GGA-PBEsol predicts that Cd2 Mg1 [No. 12] has a shortest Cd–neighbor distance in the first coordination shell of 3.012 Å and a d_max from Cd to its first coordination shell of 3.118 Å.
GGA-PBE predicts that Cd1 Pb1 Te2 [No. 12] has a shortest Cd–neighbor distance in the first coordination shell of 3.071 Å and a d_max from Cd to its first coordination shell of 3.147 Å.
PBE+D3(BJ) predicts that Ca1 Cd2 Cl8 Mg1 [No. 10] has a shortest Cd–neighbor distance in the first coordination shell of 2.642 Å and a d_max from Cd to its first coordination shell of 2.677 Å.
DFT-LDA gives Cd1 Mg5 Te6 [No. 5] a shortest Cd–neighbor distance in the first coordination shell of 2.791 Å and a d_max from Cd to its first coordination shell of 2.801 Å.
GGA-PBE predicts that Al1 Cd1 Ga1 S4 [No. 3] has a shortest Cd–neighbor distance in the first coordination shell of 2.568 Å and a d_max from Cd to its first coordination shell of 2.570 Å.
GGA-PBE gives ordered Cd0.75Hg0.25Te [No. 6] a shortest Cd–neighbor distance in the first coordination shell of 2.854 Å and a d_max from Cd to its first coordination shell of 2.864 Å.
PBE+D3(BJ) gives Cd1 P1 Te3 [No. 12] a shortest Cd–neighbor distance in the first coordination shell of 3.001 Å and a d_max from Cd to its first coordination shell of 3.019 Å.
r2SCAN+D3(BJ) predicts that Cd1 Cu2 O4 Sn1 [No. 107] (under 15 GPa) (remark: doubtful) has a shortest Cd–neighbor distance in the first coordination shell of 2.366 Å and a d_max from Cd to its first coordination shell of 2.366 Å.
r2SCAN meta-GGA predicts that ordered Zn0.5Cd0.5S0.5Se0.5 [No. 6] has a shortest Cd–neighbor distance in the first coordination shell of 2.533 Å and a d_max from Cd to its first coordination shell of 2.637 Å.
r2SCAN meta-GGA gives Cd5 Pb1 S2 Se4 [No. 8] a shortest Cd–neighbor distance in the first coordination shell of 2.527 Å and a d_max from Cd to its first coordination shell of 2.710 Å.
r2SCAN meta-GGA predicts that MgCd2Zn3O6 [Cm] has a shortest Cd–neighbor distance in the first coordination shell of 2.177 Å and a d_max from Cd to its first coordination shell of 2.214 Å.
GGA-PBE gives Cd4SSeTe2 [Pm] a shortest Cd–neighbor distance in the first coordination shell of 2.571 Å and a d_max from Cd to its first coordination shell of 2.869 Å.
GGA-PBEsol gives a sheet of CdPSe3 (+2% biaxial strain in its plane) (remark: doubtful) a shortest Cd–neighbor distance in the first coordination shell of 2.826 Å and a d_max from Cd to its first coordination shell of 2.853 Å.
GGA-PBE predicts that Cd1 Hg5 Te6 [No. 5] has a shortest Cd–neighbor distance in the first coordination shell of 2.839 Å and a d_max from Cd to its first coordination shell of 2.994 Å.
GGA-PBEsol predicts that ordered CdSnS1.5Se0.5 [No. 8] has a shortest Cd–neighbor distance in the first coordination shell of 2.619 Å and a d_max from Cd to its first coordination shell of 2.838 Å.
GGA-PBE gives Cd4HfSnO8 [P2/m] a shortest Cd–neighbor distance in the first coordination shell of 2.259 Å and a d_max from Cd to its first coordination shell of 2.675 Å.
r2SCAN+D3(BJ) predicts that Cd1 Mg2 O8 Sn5 [No. 6] has a shortest Cd–neighbor distance in the first coordination shell of 2.255 Å and a d_max from Cd to its first coordination shell of 2.292 Å.